Calculated properties

Within GW (G0W0 from LDA), ordered MoSSe0.5Te0.5 (space group P3m1) (remark: doubtful) is found to have a calculated band gap of 0.83 eV.
Within LDA, MoPtS4 (space group P-6m2) is found to have a calculated band gap of 0.00 eV.